formula, symmetry, system, functional, defect formation energy [eV]
AgBi6S9, C2/m, "neutral Bi vacancy, site 4i at 0.35 0 0.43, Bi-rich", r²SCAN+rVV10, -0.85
ordered Hf0.875Zr0.125O2, I-4m2, "neutral zirconium vacancy, zirconium-rich environment", r2SCAN meta-GGA, 14.26
Ag2ZnSiO4, Pc, "neutral oxygen vacancy, 2a position, fractional coordinates 0.62, 0.4, 0.71, oxygen-rich environment", r2SCAN meta-GGA, 3.71
strontium calcium tungsten oxide Sr2CaWO6, P21/c, "neutral calcium vacancy, calcium-rich environment", r2SCAN meta-GGA, 9.44
strontium gold nitride Sr2AuN, Cmcm, "neutral gold vacancy, gold-rich environment", r2SCAN meta-GGA, 0.68
inverse spinel magnesium orthostannate, Imma, "neutral magnesium vacancy, 4c position, (x, y, z) = (0.25, 0.25, 0.25), magnesium-rich environment", r2SCAN meta-GGA, 9.50
barium lutetium oxide Ba3Lu4O9, R3, "neutral barium vacancy, 3a position, fractional coordinates 0, 0, 0.58, barium-rich environment", r2SCAN meta-GGA, 7.82
InNbTeO5(TeO3), Pca21, "neutral tellurium vacancy, 4a position, fractional coordinates 0.21, 0.75, 0.15, tellurium-rich environment", r2SCAN meta-GGA, 5.71